tetragonal TlInTe2 (I4/mcm) | r²SCAN+rVV10 | κL along the highest-κ direction at room temperature (r2SCAN, BTE) 1.00 W m-1 K-1
ThSe2 (thorium diselenide) (No. 62) | r²SCAN+rVV10 | κL along the highest-κ direction at room temperature (r2SCAN, BTE) 1.81 W m-1 K-1
chalcopyrite MgSiP2 (I-42d) | r²SCAN+rVV10 | κL along the highest-κ direction at room temperature (r2SCAN, BTE) 25.84 W m-1 K-1
LaNdSe3 (Pnma) | r²SCAN+rVV10 | κL along the highest-κ direction at room temperature (r2SCAN, BTE) 3.06 W m-1 K-1
GaAlSb2 (I-42d), temperature: 300 | r²SCAN+rVV10 | κL along the highest-κ direction at room temperature (r2SCAN, BTE) 43.12 W m-1 K-1 | r2SCAN-BTE orientationally averaged lattice thermal conductivity at room temperature in the isotopically pure limit 43.00 W m-1 K-1 | proportion of heat-carrying phonon scattering due to four-phonon interactions in an r2SCAN BTE calculation at room temperature 18.6 % | cutoff MFP giving half of the total lattice thermal conductivity at room temperature by the BTE with the r2SCAN meta-GGA 1279.1 nm | aa component of the lattice thermal conductivity tensor at room temperature (BTE with r2SCAN force constants) 43.12 W m-1 K-1 | lattice thermal conductivity along the b axis at room temperature (BTE, r2SCAN) 43.12 W m-1 K-1
CaTeO4 (calcium tellurate) (No. 60) | r²SCAN | κL along the highest-κ direction at room temperature (r2SCAN, BTE) 7.73 W m-1 K-1
NiCuSbS3 (No. 19) | r²SCAN+rVV10 | κL along the highest-κ direction at room temperature (r2SCAN, BTE) 3.72 W m-1 K-1
Ta3YN6 (No. 11) | r²SCAN | κL along the highest-κ direction at room temperature (r2SCAN, BTE) 4.78 W m-1 K-1
orthorhombic zinc germanium nitride | r²SCAN | κL along the highest-κ direction at room temperature (r2SCAN, BTE) 66.30 W m-1 K-1
SnKSb (No. 186) | r²SCAN | κL along the highest-κ direction at room temperature (r2SCAN, BTE) 2.66 W m-1 K-1
Sr3As4 (No. 43) | r²SCAN | κL along the highest-κ direction at room temperature (r2SCAN, BTE) 1.73 W m-1 K-1 | bulk-normalised phonon thermal conductivity κph/κph,bulk at grain size d = 50 nm and T = 300 K (r2SCAN) 61.9 %
Cu2LiAsS4 (No. 121) | r²SCAN | κL along the highest-κ direction at room temperature (r2SCAN, BTE) 4.98 W m-1 K-1